Simulation summary

RPBE gives Cl occupying Ru sites at the coincidence-lattice interface of RuAl(110) against N-terminated TiN(111) (one solute atom per 1.64 nm², matched at 13:21 surface cells, rotated by 11.3°, TiN strained by 1.7% and -1.2%) (remark: the same calculation in r2SCAN missed its lab check; an idealized interface, with no sites tried inside the TiN) a ΔW_sep per solute atom (Rice-Wang), solute on the RuAl fracture surface, negative for embrittlement of -2.72 eV.

RPBE gives O in hcp Ru at the symmetric tilt grain boundary with boundary plane (11-21) and rotation axis [1-100] (one solute atom per 0.84 nm²) (remark: only its sign in r2SCAN was checked against measurements) a Δ(2γ_int) per solute atom in the Rice-Wang model, solute in the as-cleaved position (negative = embrittling) of -3.67 eV.

r2SCAN meta-GGA gives Si solute at the Σ7(321)[-111] STGB of fcc Rh (one solute atom per 0.81 nm²) (remark: only its sign was checked against measurements; the host has moments that may be an artifact) a Δ(2γ_int) per solute atom in the Rice-Wang model, solute at its most stable site on either fracture surface (negative = embrittling) of -0.25 eV and a change in the Griffith work of interfacial separation due to the solute (most stable site on either fracture surface) of -0.05 J m-2.

r2SCAN meta-GGA predicts that the Al_Si substitutional defect at the coincidence-site-lattice interface of Si-terminated CoSi2(111) with β-phase Si3N4(0001) (one solute atom per 0.49 nm², matched at 4:1 surface cells, rotated by 0°, Si3N4 strained by -1.2% and -1.2%) (remark: this method missed its lab check; an idealized interface, with no sites tried inside the Si3N4; the fracture surfaces are metastable) has a ΔW_sep per solute atom (Rice-Wang), solute on the CoSi2 fracture surface, negative for embrittlement of 0.29 eV and an areal change in work of separation caused by the solute (negative if embrittling), solute on the CoSi2 fracture surface of 0.09 J m-2.

RPBE predicts that Si at the coincidence interface of Mo(110) with Si-terminated 3C-SiC(111) (one solute atom per 0.84 nm², matched at 6:5 surface cells, rotated by 19.5°, SiC strained by 2.3% and 0.2%) (remark: the same calculation in r2SCAN missed its lab check; an idealized interface, with no sites tried inside the SiC; includes a transfer of charge that parted faces wouldn't have) has a ΔW_sep per solute atom (Rice-Wang), solute on the SiC fracture surface, negative for embrittlement of -0.24 eV.

RPBE gives S substituting for Ni at the Σ7 (321)[-111] symmetric tilt grain boundary in CsCl-type NiAl (one solute atom per 0.92 nm²) (remark: not checked against measurements) a Δ(2γ_int) per solute atom in the Rice-Wang model, solute at its most stable site on either fracture surface (negative = embrittling) of -2.14 eV.

r2SCAN meta-GGA predicts that Al-site Mo at the [1-10] symmetric tilt Σ3 (111) grain boundary in CsCl-type RuAl (one solute atom per 0.62 nm²) (remark: not checked against measurements; the fracture surfaces are metastable) has a Δ(2γ_int) per solute atom in the Rice-Wang model, solute at its most stable site on either fracture surface (negative = embrittling) of -0.46 eV, a change in the Griffith work of interfacial separation due to the solute (most stable site on either fracture surface) of -0.12 J m-2 and a solute segregation energy to the free surface of RuAl, substitutional bulk reference, most favourable site on either fracture surface (negative favours segregation) of 0.06 eV.

RPBE gives S solute at the CSL-matched Mo(110)‖Ru(0001) interface (one solute atom per 1.05 nm², matched at 15:16 surface cells, rotated by 24.7°, Ru strained by 3% and 0.9%) (remark: the same calculation in r2SCAN missed its lab check; an idealized interface, with no sites tried inside the Ru) a ΔW_sep per solute atom (Rice-Wang), solute on the Mo fracture surface, negative for embrittlement of -3.08 eV.

r2SCAN meta-GGA predicts that C at the Σ13 symmetric tilt grain boundary of bcc Mo with boundary plane (510) and tilt axis [001] (one solute atom per 0.76 nm²) (remark: only its sign was checked against measurements) has a Δ(2γ_int) per solute atom in the Rice-Wang model, solute in the as-cleaved position (negative = embrittling) of -0.12 eV and a work of separation with solute minus that without, per area (solute not moved to another surface site after cleavage) of -0.03 J m-2.

r2SCAN meta-GGA predicts that interfacial Ni in the Cu(111)/bcc-Ta(110) coincidence-lattice supercell (one solute atom per 0.78 nm², matched at 14:10 surface cells, rotated by 10.2°, Ta strained by 3.1% and -2.7%) (remark: this method missed its lab check; an idealized interface, with no sites tried inside the Ta; the conductor would break within itself first) has a ΔW_sep per solute atom (Rice-Wang), solute on the Ta fracture surface, negative for embrittlement of 0.05 eV and a change in work of separation per area for cleavage that leaves the solute on tantalum of 0.01 J m-2.

r2SCAN meta-GGA gives O at the Σ13 (510)[001] STGB in fcc Cu (one solute atom per 0.98 nm²) (remark: only its sign was checked against measurements) a Δ(2γ_int) per solute atom in the Rice-Wang model, solute at its most stable site on either fracture surface (negative = embrittling) of -0.94 eV and a change in the Griffith work of interfacial separation due to the solute (most stable site on either fracture surface) of -0.15 J m-2.

r2SCAN meta-GGA predicts that tetragonal WSi2(110)/TiN(111) CSL heterointerface (Ti-terminated TiN) with interstitial B (one solute atom per 0.71 nm², matched at 4:9 surface cells, rotated by 0.2°, TiN strained by 1.2% and 0.4%) (remark: this method missed its lab check; an idealized interface, with no sites tried inside the TiN; the conductor would break within itself first) has a ΔW_sep per solute atom (Rice-Wang), solute on the TiN fracture surface, negative for embrittlement of 0.19 eV and an areal change in work of separation caused by the solute (negative if embrittling), solute on the TiN fracture surface of 0.04 J m-2.

RPBE predicts that RuAl(110) / TaN(0001) (WC type, Ta-terminated) coincidence interface containing interstitial F (one solute atom per 1.51 nm², matched at 6:10 surface cells, rotated by 24.7°, TaN strained by 1.6% and -0.5%) (remark: the same calculation in r2SCAN missed its lab check; an idealized interface, with no sites tried inside the TaN; the conductor would break within itself first) has a ΔW_sep per solute atom (Rice-Wang), solute on the RuAl fracture surface, negative for embrittlement of -2.52 eV.

GGA-PBEsol gives Rh-site S at the [1-10] symmetric tilt Σ3 (112) grain boundary in CsCl-type RhAl (one solute atom per 0.87 nm²) (remark: not checked against measurements) a Δ(2γ_int) per solute atom in the Rice-Wang model, solute at its most stable site on either fracture surface (negative = embrittling) of -2.92 eV.

r2SCAN meta-GGA predicts that hydrogen at the coincidence-lattice interface of rhodium (111) with the titanium-terminated (111) face of TiN (one solute atom per 1.00 nm², matched at 16:13 surface cells, rotated by 13.9°, TiN strained by -0.4% and -0.4%) (remark: this method missed its lab check; an idealized interface, with no sites tried inside the TiN; the conductor would break within itself first) has a ΔW_sep per solute atom (Rice-Wang), solute on the TiN fracture surface, negative for embrittlement of -1.30 eV and an areal change in work of separation caused by the solute (negative if embrittling), solute on the TiN fracture surface of -0.21 J m-2.

RPBE gives Al substituting for Si at the coincidence interface of C54 TiSi2(001) with Si-terminated 3C-SiC(111) (one solute atom per 0.59 nm², matched at 3:7 surface cells, rotated by 10.7°, SiC strained by 1.6% and 1%, with a the shortest axis and c the longest) (remark: the same calculation in r2SCAN missed its lab check; an idealized interface, with no sites tried inside the SiC; includes a transfer of charge that parted faces wouldn't have) a ΔW_sep per solute atom (Rice-Wang), solute on the SiC fracture surface, negative for embrittlement of -0.42 eV.